Task: estimate the r2SCAN result for a Ga atom (neighbours O at 1.77, 1.78 and 1.79 Å; nearest metal Zn at 3.07 Å; 2.04 Å from the defect) at an O vacancy (charge +2; the missing O was bonded to 1 Ga and 2 Zn; nearest metals Zn at 2.0 Å, Ga at 2.0 Å, Zn at 2.5 Å, Zn at 3.2 Å and Ga at 3.2 Å) in amorphous Ga-Zn mixed oxide with a molar Ga-to-Zn ratio of 1:5 (remark: such values missed their lab check; a learned potential made the glass).
Answer: C_Q(⁷¹Ga) 62.4 MHz and quadrupolar asymmetry parameter ηQ 0.05

Q: What does LAK on r2SCAN geometries give for a Ga atom (with a share of the trapped electrons; neighbours O at 1.85, 1.92 and 1.93 Å; nearest metal Ga at 2.42 Å; 3.63 Å from the defect) at interstitial H (charge -1; as a hydroxyl; nearest metals Zn at 2.5 Å, Ga at 2.7 Å, In at 2.9 Å, Ga at 3.3 Å and Ga at 3.6 Å) in underdense amorphous InGaZnO₄ of density 5.24 g/cm³ (remark: such values missed their lab check; a learned potential made the glass; metals trap two of the electrons, and in HSE06 such forms are almost never as stable as charge +1; includes a lasting rearrangement of the glass)?
A: The C_Q(⁷¹Ga) is -30.8 MHz and the quadrupolar asymmetry parameter ηQ is 0.12.

Task: estimate the LAK on r2SCAN geometries result for a Ga atom (bonded to 4 O; 3.36 Å from the defect) at an O vacancy holding one H (charge +1; as H on metal; the missing O was bonded to 1 In and 2 Ga; nearest metals Ga at 2.1 Å, Ga at 2.5 Å, In at 3.1 Å, Ga at 3.2 Å and Ga at 3.6 Å) in amorphous In-Ga mixed oxide with a molar In-to-Ga ratio of 2:1 (remark: such values missed their lab check; a learned potential made the glass; the sign means little, as η is near 1).
Answer: C_Q(⁷¹Ga) 17.2 MHz

Task: estimate the r2SCAN result for a Ga atom (neighbours O at 1.81, 1.83, 1.86 and 1.98 Å; nearest metal Zn at 2.98 Å; 2.7 Å from the defect) at interstitial H (charge +1; as a hydroxyl; nearest metals Zn at 2.4 Å, Zn at 2.4 Å, Zn at 2.5 Å, Ga at 2.6 Å and Ga at 2.7 Å) in amorphous Ga-Zn oxide (Ga:Zn = 1:1) (remark: such values missed their lab check; a learned potential made the glass; includes a lasting rearrangement of the glass).
Answer: C_Q(⁷¹Ga) 24.7 MHz and quadrupolar asymmetry parameter ηQ 0.74

Task: estimate the LAK on r2SCAN geometries result for a Ga atom (bonded to 5 O; 3.61 Å from the defect) at interstitial H (charge -1; as H on metal; nearest metals Ga at 1.6 Å, Ga at 2.1 Å, Zn at 2.9 Å, Ga at 3.2 Å and Ga at 3.2 Å) in amorphous In-Ga-Zn oxide (In:Ga:Zn = 2:1:2) (remark: such values missed their lab check; a learned potential made the glass; usually not the lowest form at this charge; the sign means little, as η is near 1).
Answer: C_Q(⁷¹Ga) -11.9 MHz

Task: estimate the HSE06 on r2SCAN geometries result for a Ga atom (bonded to 5 O at 1.84 to 2.14 Å) in a-InGaZnO (In:Ga:Zn = 4:2:3) (non-defective cell, melt-quench realization 1) (remark: such values missed their lab check; a learned potential made the glass; the sign means little, as η is near 1).
Answer: C_Q(⁷¹Ga) -16.0 MHz

Task: estimate the LAK on r2SCAN geometries result for a Ga atom (bonded to 4 O; 3.80 Å from the defect) at an O vacancy (charge +2; the missing O was bonded to 1 Ga and 3 Zn; nearest metals Zn at 2.0 Å, Zn at 2.5 Å, Zn at 2.7 Å, Ga at 2.8 Å and Ga at 3.1 Å) in amorphous In-Ga-Zn oxide (In:Ga:Zn = 1:3:6) (remark: such values missed their lab check; a learned potential made the glass; includes a lasting rearrangement of the glass).
Answer: C_Q(⁷¹Ga) -15.0 MHz

Task: estimate the LAK on r2SCAN geometries result for a Ga atom (bonded to 4 O; to 5 O without the defect; 2.62 Å from the defect) at an O vacancy holding one H (charge -1; as H on metal; the missing O was bonded to 3 Ga; nearest metals In at 1.6 Å, Zn at 1.7 Å, In at 2.6 Å, Ga at 2.7 Å and Zn at 3.9 Å) in amorphous In-Ga-Zn oxide (In:Ga:Zn = 1:2:1) (remark: such values missed their lab check; a learned potential made the glass; metals trap two of the electrons, and in HSE06 such forms are almost never as stable as charge +1).
Answer: C_Q(⁷¹Ga) -13.7 MHz

Q: What does LAK on r2SCAN geometries give for a Ga atom (bonded to 4 O; 3.53 Å from the defect) at an O vacancy holding one H (charge +1; as H on metal; the missing O was bonded to 1 In and 2 Ga; nearest metals Ga at 2.0 Å, In at 2.0 Å, Ga at 2.4 Å, Ga at 3.5 Å and Zn at 3.5 Å) in a-InGaZnO (In:Ga:Zn = 2:3:1) (remark: such values missed their lab check; a learned potential made the glass)?
A: The C_Q(⁷¹Ga) is 9.3 MHz.

Q: What does HSE06 on r2SCAN geometries give for a Ga atom (bonded to 4 O; 3.24 Å from the defect) at interstitial H (charge -1; as H on metal; nearest metals Ga at 1.5 Å, Ga at 2.9 Å, Ga at 2.9 Å, Ga at 3.0 Å and Ga at 3.0 Å) in amorphous-phase Ga₂O₃ (remark: such values missed their lab check; a learned potential made the glass; usually not the lowest form at this charge; includes a lasting rearrangement of the glass)?
A: The C_Q(⁷¹Ga) is 26.6 MHz.

Q: What does LAK on r2SCAN geometries give for a Ga atom (bonded to 4 O; 2.40 Å from the defect) at interstitial H (charge +1; as a hydroxyl; nearest metals Ga at 2.4 Å, Ga at 2.7 Å, In at 2.8 Å, Ga at 3.1 Å and Ga at 3.4 Å) in amorphous In-Ga-Zn oxide (In:Ga:Zn = 3:2:1) (remark: such values missed their lab check; a learned potential made the glass; the sign means little, as η is near 1)?
A: The C_Q(⁷¹Ga) is -19.8 MHz.

Q: What does r2SCAN give for a Ga atom (with a share of the trapped electrons; neighbours O at 1.91, 1.99, 2.05 and 2.06 Å; nearest metal Ga at 2.51 Å; 1.42 Å from the defect) at an O vacancy (charge 0; the missing O was bonded to 3 Ga; nearest metals Ga at 1.4 Å, Ga at 1.6 Å, Ga at 2.1 Å, Ga at 2.8 Å and Ga at 3.4 Å) in a-InGaZnO (In:Ga:Zn = 1:4:1) (remark: such values missed their lab check; a learned potential made the glass)?
A: The C_Q(⁷¹Ga) is -11.6 MHz and the quadrupolar asymmetry parameter ηQ is 0.60.

Task: estimate the HSE06 on r2SCAN geometries result for a Ga atom (bonded to 5 O; 3.22 Å from the defect) at an O vacancy (charge 0; the missing O was bonded to 1 In and 2 Ga; nearest metals Ga at 2.0 Å, In at 2.0 Å, Ga at 2.7 Å, Ga at 3.2 Å and In at 3.5 Å) in amorphous In-Ga mixed oxide with a molar In-to-Ga ratio of 3:1 (remark: such values missed their lab check; a learned potential made the glass).
Answer: C_Q(⁷¹Ga) 11.9 MHz

Q: What does LAK on r2SCAN geometries give for a Ga atom (bonded to 4 O at 1.83 to 1.88 Å) in a-InGaZnO (In:Ga:Zn = 1:3:2) (non-defective cell, melt-quench realization 3) (remark: such values missed their lab check; a learned potential made the glass)?
A: The C_Q(⁷¹Ga) is 20.1 MHz.

Task: estimate the r2SCAN result for a Ga atom (bonded to 4 O; 3.67 Å from the defect) at interstitial H (charge -1; as a hydroxyl; nearest metals Ga at 2.4 Å, In at 2.6 Å, Zn at 2.7 Å, In at 2.7 Å and In at 2.9 Å) in a-InGaZnO (In:Ga:Zn = 3:1:2) (remark: such values missed their lab check; a learned potential made the glass; metals trap two of the electrons, and in HSE06 such forms are almost never as stable as charge +1; includes a lasting rearrangement of the glass).
Answer: C_Q(⁷¹Ga) 7.7 MHz and quadrupolar asymmetry parameter ηQ 0.61

Task: estimate the r2SCAN with semicore states result for a Ga atom (bonded to 4 O at 1.84 to 1.89 Å) in amorphous In-Ga mixed oxide with a molar In-to-Ga ratio of 1:1 (non-defective cell, melt-quench realization 2) (remark: such values missed their lab check; a learned potential made the glass).
Answer: C_Q(⁷¹Ga) 11.1 MHz